Computed values

VMo₅Ge₂ (P-4m2) | PBEsol | E_f: -0.3 eV/atom